Calculated properties

Task: estimate the an independent-particle absorption spectrum (r2SCAN, shifted to HSE06's gap) result for Li8Ca5MgSi4N12 (P2/m) (gap: HSE06, wavelength: 589, thickness: 500).
Answer: calculated height of the onset of absorption above the band gap 0.36 eV, refractive index at 589 nm 2.12 and birefringence at 589 nm 0.055